First-principles data

At the PET-OMat-S (machine-learned potential) level, Fe₅CoTe₆ in R3̄ shows a shear modulus (VRH average) of 29.80 GPa, an E_VRH of 69.09 GPa, a highest Γ-point phonon frequency of the simulation cell of 194.4 cm⁻¹, a ΔH_mix relative to CoTe (P63/mmc) and FeTe (P63/mmc) of 4.765 meV atom⁻¹, a Poisson's ratio (Voigt–Reuss–Hill average) of 0.159 and a polycrystalline longitudinal elastic wave velocity v_l of 3.013 km s⁻¹.
At the PET-OMAD-S (machine-learned potential) level, HfTi₂Al₄ in I4/mmm shows a shear modulus (VRH average) of 64.43 GPa, an E_VRH of 160.0 GPa, an elastic stiffness coefficient c11 of 186.5 GPa, an elastic stiffness coefficient c12 of 87.42 GPa, an elastic stiffness coefficient c13 of 63.52 GPa and an elastic stiffness coefficient c33 of 142.8 GPa.
At the DFT-PBEsol level, Mg₆ZnO₇ in Immm shows a shear modulus (VRH average) of 116.3 GPa, an E_VRH of 282.3 GPa, a Poisson's ratio (Voigt–Reuss–Hill average) of 0.214, a polycrystalline longitudinal elastic wave velocity v_l of 8.848 km s⁻¹ and an isotropic aggregate V_S of 5.337 km s⁻¹.
At the DFT-PBEsol level, CdIn₂SiAs₄ in I4̄2m shows a shear modulus (VRH average) of 29.02 GPa, an E_VRH of 75.13 GPa, an elastic stiffness coefficient c11 of 88.78 GPa, an elastic stiffness coefficient c12 of 46.66 GPa, an elastic stiffness coefficient c13 of 48.86 GPa and an elastic stiffness coefficient c33 of 81.63 GPa.
At the MACE-MPA-0 (machine-learned potential) level, MgAl₂SiO₆ in R3̄ shows a shear modulus (VRH average) of 131.5 GPa, an E_VRH of 323.4 GPa, an elastic stiffness coefficient c11 of 422.1 GPa, an elastic stiffness coefficient c12 of 124.8 GPa, an elastic stiffness coefficient c13 of 72.55 GPa and an elastic stiffness coefficient c33 of 414.2 GPa.
At the PET-OMat-S (machine-learned potential) level, HfTi₂Os₃Al₆ in Imm2 shows a shear modulus (VRH average) of 52.60 GPa, an E_VRH of 143.1 GPa, a Poisson's ratio (Voigt–Reuss–Hill average) of 0.360, a polycrystalline longitudinal elastic wave velocity v_l of 5.107 km s⁻¹, an isotropic aggregate V_S of 2.389 km s⁻¹ and a Debye temperature (elastic) of 323.9 K.
According to PET-OMAD-S (machine-learned potential), PtAgZn6 in P-6m2 has a shear modulus (VRH average) of 39.48 GPa, an E_VRH of 107.3 GPa, an elastic stiffness coefficient c11 of 181.1 GPa, an elastic stiffness coefficient c12 of 116.1 GPa, an elastic stiffness coefficient c13 of 88.86 GPa and an elastic stiffness coefficient c33 of 194.7 GPa.
According to DFT-PBEsol, CaMgBiH in P4/nmm has a shear modulus (VRH average) of 26.35 GPa, an E_VRH of 64.69 GPa, an elastic stiffness coefficient c11 of 83.81 GPa, an elastic stiffness coefficient c12 of 18.34 GPa, an elastic stiffness coefficient c13 of 22.61 GPa and an elastic stiffness coefficient c33 of 63.41 GPa.
According to PET-MAD-S 1.6 (machine-learned potential), InGaB₂As₄ in Amm2 has a shear modulus (VRH average) of 53.44 GPa, an E_VRH of 132.7 GPa, a Poisson's ratio (Voigt–Reuss–Hill average) of 0.241, an empirically estimated Vickers hardness of 8.069 GPa, a polycrystalline longitudinal elastic wave velocity v_l of 5.347 km s⁻¹ and an isotropic aggregate V_S of 3.122 km s⁻¹.
According to MACE-MPA-0+D3(BJ) (machine-learned potential), In2LuAlSe5S in P1 has a shear modulus (VRH average) of 22.03 GPa, an E_VRH of 59.21 GPa, a highest Γ-point phonon frequency of the simulation cell of 313.7 cm⁻¹, a ΔH_mix relative to In₂LuAlS₆ (R3) and In₂LuAlSe₆ (R3) of 1.104 meV atom⁻¹, a Poisson's ratio (Voigt–Reuss–Hill average) of 0.344 and a polycrystalline longitudinal elastic wave velocity v_l of 3.913 km s⁻¹.
At the GFN1-xTB (tight binding) level, In₂PAs in C2/m shows a shear modulus (VRH average) of 15.40 GPa, an E_VRH of 40.90 GPa, a Poisson's ratio (Voigt–Reuss–Hill average) of 0.328, an empirically estimated Vickers hardness of 2.325 GPa, a polycrystalline longitudinal elastic wave velocity v_l of 3.462 km s⁻¹ and an isotropic aggregate V_S of 1.750 km s⁻¹.
At the SevenNet-0 (machine-learned potential) level, Nb₂Ta₂CN₂ in Imm2 shows a shear modulus (VRH average) of 85.12 GPa, an E_VRH of 229.5 GPa, a Poisson's ratio (Voigt–Reuss–Hill average) of 0.348, a polycrystalline longitudinal elastic wave velocity v_l of 5.685 km s⁻¹, an isotropic aggregate V_S of 2.743 km s⁻¹ and a Debye temperature (elastic) of 397.4 K.
At the PET-OMAD-S (machine-learned potential) level, HfTaAg in P4/nmm shows a shear modulus (VRH average) of 51.18 GPa, an E_VRH of 136.2 GPa, an elastic stiffness coefficient c11 of 170.7 GPa, an elastic stiffness coefficient c12 of 119.0 GPa, an elastic stiffness coefficient c13 of 110.2 GPa and an elastic stiffness coefficient c33 of 188.3 GPa.
At the PET-OMAD-S (machine-learned potential) level, Ti2Ru2CN in Imm2 shows a shear modulus (VRH average) of 96.81 GPa, an E_VRH of 249.4 GPa, a Poisson's ratio (Voigt–Reuss–Hill average) of 0.288, a polycrystalline longitudinal elastic wave velocity v_l of 6.511 km s⁻¹, an isotropic aggregate V_S of 3.551 km s⁻¹ and a Debye temperature (elastic) of 519.8 K.
At the PET-OMAD-S (machine-learned potential) level, CsBeP in P6₃/mmc shows a shear modulus (VRH average) of 35.97 GPa, an E_VRH of 82.96 GPa, an elastic stiffness coefficient c11 of 112.7 GPa, an elastic stiffness coefficient c12 of 18.38 GPa, an elastic stiffness coefficient c13 of 4.98 GPa and an elastic stiffness coefficient c33 of 83.20 GPa.
At the MACE-MPA-0 (machine-learned potential) level, RbAlBr₃Cl₃ in P1 shows a shear modulus (VRH average) of 2.90 GPa, an E_VRH of 7.62 GPa, a highest Γ-point phonon frequency of the simulation cell of 468.8 cm⁻¹, a Poisson's ratio (Voigt–Reuss–Hill average) of 0.314, a polycrystalline longitudinal elastic wave velocity v_l of 2.115 km s⁻¹ and an isotropic aggregate V_S of 1.102 km s⁻¹.